amorphous Al2O3 with 7.2 OH per nm², reaction C11H19O2* + H* → Hthd at a full inhibitor layer of 2,2,6,6-tetramethyl-3,5-heptanedione (enol) (bound by Hthd + OH* → C11H19O2* + H2O; 1.8 per nm²), 1.11 nm² cell | transition-state theory on r²SCAN+rVV10 (remark: this method missed its lab check on layers' densities and losses; crowded by its periodic images; one patch of a glass that a learned potential made; the slab has a lower form) | E$_{a}$(forward, 250 °C) in the Arrhenius rate law 1.42 eV | decadic logarithm of the prefactor k$_{0}$ (in s⁻¹) for the forward step at 250 °C 13.1 | common logarithm of the forward-reaction rate coefficient in s⁻¹ at 250 °C -0.6 | lg(k$_{rev}$/s⁻¹), T = 250 °C 12.3